Al2NP [P3m1]
functional: PBE
formation energy: -0.68 eV/atom

rhombohedral Zn$_{2}$Ga$_{2}$C$_{3}$ [R3m]
functional: revTPSS
remark: doubtful: it includes the strain energy of another functional's geometry
formation energy: 0.75 eV/atom

tetragonal CdCoO$_{2}$ [P$\bar{4}$m2]
functional: PBE
remark: not the ground state; doubtful: it includes the strain energy of another functional's geometry
formation energy: -0.75 eV/atom

trigonal Nb$_{2}$W$_{2}$SSe$_{7}$ [P3m1]
functional: r2SCAN+D3(BJ)-ATM
remark: doubtful: it includes the strain energy of another functional's geometry
formation energy: -0.81 eV/atom

tetragonal PbCaTa$_{2}$O$_{6}$ [I$\bar{4}$2m]
functional: PBEsol
formation energy: -2.54 eV/atom

YAl5N6 [P-3m1]
functional: PET-OMat-S+D3(BJ) (machine-learned potential)
formation energy: -1.36 eV/atom

Si$_{4}$Ge$_{2}$As$_{3}$P$_{3}$, 2D sheet
functional: PET-OMAD-S+D3(BJ) (machine-learned potential)
formation energy: 0.07 eV/atom

hexagonal Cu$_{3}$Te$_{2}$Se [P$\bar{6}$m2]
functional: PBEsol
formation energy: 0.01 eV/atom

tetragonal RuNi [P4/nmm]
functional: PET-OMat-S (machine-learned potential)
formation energy: 0.11 eV/atom

cubic TaMnCoAl [F$\bar{4}$3m]
functional: RPBE
formation energy: -0.38 eV/atom

AgCuSn2 [Pnnm]
functional: WC
formation energy: 0.06 eV/atom

tetragonal GeBi$_{2}$Se$_{2}$Te$_{2}$ [I$\bar{4}$m2]
functional: SCAN
remark: doubtful: it includes the strain energy of another functional's geometry
formation energy: -0.05 eV/atom

hexagonal Nb$_{4}$CdAlC$_{2}$ [P$\bar{6}$m2]
functional: MACE-MPA-0 (machine-learned potential)
formation energy: -0.46 eV/atom

WMo3Te8 [Pmm2]
functional: r2SCAN+rVV10
remark: doubtful: it includes the strain energy of another functional's geometry
formation energy: -0.25 eV/atom

GaTaTe4 [P2/m]
functional: PBE+D3(BJ)
formation energy: -0.19 eV/atom

tetragonal lead hafnium oxide [I4/m]
functional: MS2
remark: doubtful: it includes the strain energy of another functional's geometry
formation energy: -2.62 eV/atom